Calculated properties

| formula | space group | system | theory | remark | result |
|---|---|---|---|---|---|
| MnSb2S4 | P-1 | N substituting for S (site 2 of 4), 1 in 16 | hybrid DFT (HSE06) | not the ground state; doubtful: it includes the strain energy of another functional's geometry | energy of substitution 2.5 eV |
| Heusler TiCu<sub>2</sub>Al | - | Ta-on-Ti substitution, on 1 of 8 sublattice sites | PBEsol+DMFT | - | largest persistent d-electron local moment in the paramagnet 0.172 Bohr magnetons; largest instantaneous d-shell magnetic moment 1.662 Bohr magnetons |